tetragonal Cu₂AuPd₅ in I4/mmm, neutral C interstitial defect, 32-atom cell; GGA-PBEsol; density of states N(E) averaged over approximately EF ± 0.4 eV: 0.785 states/eV per atom
orthorhombic Ga₃AgCa₂Ge₄ in C222, Sn-on-Ga substitution (4-fold site), 1 in 9; BEEF-vdW; density of states N(E) averaged over approximately EF ± 0.4 eV: 0.318 states/eV per atom
tetragonal InBaP in P4/nmm, neutral In vacancy defect, 24-atom cell; GGA-PBEsol (remark: doubtful: the average over energy may be far from the value at the Fermi level itself, and can even change the other way); density of states N(E) averaged over approximately EF ± 0.4 eV: 0.502 states/eV per atom
tetragonal Ni₂RuSc₅ in I4/mcm, neutral Ni vacancy defect, 32-atom cell; GGA-PBEsol; density of states N(E) averaged over approximately EF ± 0.4 eV: 0.983 states/eV per atom
tetragonal Ca₈As₅Se in I-4, neutral Ca vacancy defect (site 1 of 2), 28-atom cell; r2SCAN+SOC; density of states N(E) averaged over approximately EF ± 0.4 eV: 0.441 states/eV per atom
rhombohedral RuNi₂CaO₆ in R3, neutral He interstitial defect, 40-atom cell; GGA-PBEsol (remark: doubtful); density of states N(E) averaged over approximately EF ± 0.4 eV: 0.565 states/eV per atom; spin polarization P close to the Fermi level: -1.14 %; total magnetization of the cell: 7.52 μ_B; maximum local spin moment: 1.135 μ_B
trigonal Ti₂NbSr₃O₉ in P-3m1, Cl-on-O substitution (next to 2 Ti), 1 in 27; BLYP; density of states N(E) averaged over approximately EF ± 0.4 eV: 0.217 states/eV per atom
hexagonal AuSrP in P-6m2, Ag-on-Au substitution, 25% Ag; HSE; density of states N(E) averaged over approximately EF ± 0.4 eV: 0.145 states/eV per atom
hexagonal In₂Se in P6₃/mmc, Pb-on-In substitution, 1 in 16; LDA; density of states N(E) averaged over approximately EF ± 0.4 eV: 0.376 states/eV per atom
monoclinic Al₉Y₂La in C2/m, neutral Al vacancy defect (site 3 of 3), 36-atom cell; r²SCAN; density of states N(E) averaged over approximately EF ± 0.4 eV: 0.469 states/eV per atom
4Hb-TaSe2 in P63/mmc; LDA; density of states N(E) averaged over approximately EF ± 0.4 eV: 0.563 states/eV per atom
tetragonal PdAsO₄ in I4₁md, Pb-on-As substitution, 1 in 6; GGA-PBEsol; density of states N(E) averaged over approximately EF ± 0.4 eV: 0.302 states/eV per atom
rhombohedral Ni₃Cu₂Ge₂ in R-3m; AM05; density of states N(E) averaged over approximately EF ± 0.4 eV: 0.464 states/eV per atom
orthorhombic Ni₂Pd₄Ge₂Si in Amm2, Zn-on-Pd substitution (site 1 of 3), 1 in 16; r2SCAN+rVV10+SOC; density of states N(E) averaged over approximately EF ± 0.4 eV: 0.216 states/eV per atom
tetragonal AlPt₃ in P4/mbm, Be-on-Pt substitution (site 3 of 3), 1 in 24; HISS (remark: doubtful: this method may have relaxed the cell to another structure than the given one); density of states N(E) averaged over approximately EF ± 0.4 eV: 0.324 states/eV per atom
hexagonal NbW₂TiSe₈ in P-6m2, neutral W vacancy defect, 36-atom cell; MS-B86bl; density of states N(E) averaged over approximately EF ± 0.4 eV: 0.524 states/eV per atom
cubic InPd₃ in Pm-3m, Sb-on-In substitution, 1 in 8; GGA-PBEsol; density of states N(E) averaged over approximately EF ± 0.4 eV: 0.705 states/eV per atom
tetragonal ZnMoTa₂ in P4/mmm, Ga-on-Zn substitution, 1 in 8; r2SCAN+D3(BJ)-ATM+SOC; density of states N(E) averaged over approximately EF ± 0.4 eV: 0.443 states/eV per atom
monoclinic Ti₃LaBa₂O₉ in P2/m; HSE; density of states N(E) averaged over approximately EF ± 0.4 eV: 0.197 states/eV per atom
rhombohedral NiFe₃Mn₃ in R3m, Ru-on-Fe substitution (next to 6 Fe, 5 Mn and 3 Ni), 1 in 12; r2SCAN-L; density of states N(E) averaged over approximately EF ± 0.4 eV: 1.141 states/eV per atom; spin polarization P close to the Fermi level: 10.69 %; total magnetization of the cell: 47.87 μ_B; maximum local spin moment: 2.516 μ_B
tetragonal Rh₄FeMg₂Ge in P4/mmm, neutral Rh antisite on the Mg site (site 2 of 2), 32-atom cell; EV93; density of states N(E) averaged over approximately EF ± 0.4 eV: 0.447 states/eV per atom; spin polarization P close to the Fermi level: -17.31 %; total magnetization of the cell: 19.72 μ_B; maximum local spin moment: 3.332 μ_B
hexagonal Ga₅Ba₅Si in P-6m2, neutral Ga vacancy defect (4-fold site), 33-atom cell; GGA-PBEsol; density of states N(E) averaged over approximately EF ± 0.4 eV: 0.466 states/eV per atom
monoclinic Pd₃PtTe₈ in C2/m, P-on-Te substitution (site 2 of 3), 1 in 24; GGA-PBEsol; density of states N(E) averaged over approximately EF ± 0.4 eV: 0.431 states/eV per atom
Hf4Zr2C3N3 in Pmm2, neutral Hf vacancy (site 3 of 4), 24-atom cell; GGA-PBEsol; density of states N(E) averaged over approximately EF ± 0.4 eV: 0.199 states/eV per atom
Cu3Au-type Ir₃Ta, W-on-Ta substitution, 1 in 8; r2SCAN+rVV10; density of states N(E) averaged over approximately EF ± 0.4 eV: 0.340 states/eV per atom
hexagonal AlCrHfC in P-6m2; GGA-PBEsol; density of states N(E) averaged over approximately EF ± 0.4 eV: 0.636 states/eV per atom; spin polarization P close to the Fermi level: 17.89 %; maximum local spin moment: 1.161 μ_B
orthorhombic Cu₄La₂MgSi₃ in C222, Al-on-Si substitution (5-fold site), 1 in 9; r²SCAN; density of states N(E) averaged over approximately EF ± 0.4 eV: 0.456 states/eV per atom
hexagonal CoMnGe in P6₃/mmc, Rh-on-Co substitution, 1 in 12; LDA; density of states N(E) averaged over approximately EF ± 0.4 eV: 0.859 states/eV per atom; spin polarization P close to the Fermi level: -14.42 %; total magnetization of the cell: 31.82 μ_B; maximum local spin moment: 2.330 μ_B
tetragonal CoLa₂MgC in P4/mmm, B-on-C substitution, 1 in 6; r2SCAN+rVV10; density of states N(E) averaged over approximately EF ± 0.4 eV: 0.626 states/eV per atom
MgSc2Zn in Fm-3m, Ga substituting for Zn, 1 in 8; TM; density of states N(E) averaged over approximately EF ± 0.4 eV: 0.872 states/eV per atom
hexagonal SnSc₂N in P6₃/mmc; GGA-PBEsol; density of states N(E) averaged over approximately EF ± 0.4 eV: 0.343 states/eV per atom
ScCoNiGe2 in I-4m2, neutral C interstitial, 25-atom cell; HSE03; density of states N(E) averaged over approximately EF ± 0.4 eV: 0.274 states/eV per atom; spin polarization P close to the Fermi level: 0.94 %; total magnetization of the cell: 7.972 μ_B; maximum local spin moment: 1.605 μ_B